Compound & Space group & Functional & Remark & Highest optical phonon frequency at Γ [1/cm] \\
\hline
intermetallic Ag$_{2}$Cu$_{3}$In & Cm & SevenNet-l3i5 (machine-learned potential) & without LO-TO splitting & 203 \\
Ag2HgSiS3Se & Cm & PET-MAD-S 1.6 (machine-learned potential) & without LO-TO splitting & 490 \\
intermetallic YRuRhSn & F$\bar{4}$3m & PBEsol & without LO-TO splitting & 206 \\
BaAu3Si & R3m & PET-OMAD-S (machine-learned potential) & without LO-TO splitting & 303 \\
manganese rhodium germanide (Mn$_{2}$Rh$_{3}$Ge) & P$\bar{3}$m1 & r2SCAN & without LO-TO splitting & 259 \\
CaIrFeGe2 & I-4m2 & PBEsol & without LO-TO splitting & 280 \\
niobium nickel arsenide (Nb$_{2}$NiAs) & P2$_{1}$/m & SevenNet-0 (machine-learned potential) & without LO-TO splitting & 213 \\
intermetallic PdNiAuIn$_{2}$ & P3m1 & MACE-MPA-0 (machine-learned potential) & without LO-TO splitting & 196 \\
hafnium chromium silicide (Hf$_{2}$CrSi$_{2}$) & P4/mbm & SevenNet-0 (machine-learned potential) & without LO-TO splitting & 471 \\
tantalum molybdenum carbide (TaMo$_{2}$C) & P6$_{3}$/mmc & PET-OMat-S (machine-learned potential) & without LO-TO splitting & 625 \\
Sr2GdO4 & Pbam & PBEsol & without LO-TO splitting & 485 \\
calcium lead telluride (CaPb$_{2}$Te$_{3}$) & P$\bar{3}$m1 & PET-MAD-S 1.6 (machine-learned potential) & without LO-TO splitting & 181 \\
Sn$_{4}$TiS$_{8}$Se$_{2}$ & C2/m & PET-OMAD-S+D3(BJ) (machine-learned potential) & without LO-TO splitting & 331 \\
ordered In$_{0.5}$Al$_{0.5}$P$_{0.5}$Sb$_{0.5}$ & P3m1 & PET-OMAD-S (machine-learned potential) & without LO-TO splitting & 408 \\
intermetallic Mg$_{3}$Sc$_{4}$Rh & P4/mmm & PET-OMat-S (machine-learned potential) & without LO-TO splitting & 299 \\
Ti2Cr2C3 & C2/m & SevenNet-0 (machine-learned potential) & without LO-TO splitting & 644 \\